Crystal, System, Theory, Remark, Result
"missing oxygen atom in amorphous In-Ga-Zn oxide with In, Ga and Zn in the atomic ratio 4:1:1", "simulation cell of 174 atoms, sample ID 2, Fermi level at the conduction band bottom, energies vs. ½O2", HSE06 (relaxed in HSE06), a learned potential made the glass; not checked against measurements; the highest saddle's energy is only estimated; corrected for the glass's own relaxation, ΔEf(min) + ΔEm(long-range) for charge state +2 3.25 eV
α-cristobalite SiO2(101) with 4.9 single silanols per nm², "C atom (in C5H9N2, which has no bond to the surface; bonded to H, C and N; one of 2 alike) of reacted 1,3-dimethylimidazol-2-ylidene (turned into C5H9N2 (with H from the slab, with no bond to the surface)), coverage 0.61 per nm²", PBEsol ΔSCF on r2SCAN+rVV10 geometries, "its lab check passed, but had no case like this; other products may be lower", binding energy Eb of the carbon 1s level with respect to the vacuum level of the surface without adsorbates (calibrated to one measured line) 292.17 eV